Calculated properties

crystal; system; theory; remark; ε(+1/0) − E_VBM, a-Si₃N₄ [eV]
an N dangling bond (backed by two Si) near the interface of SiO2 on Si3N4 (model 2); 1.2 Å into the amorphous Si3N4 from interface 2; HSE06; "one site in one model; the glass itself may hold the carrier; this method missed its lab check"; 0.11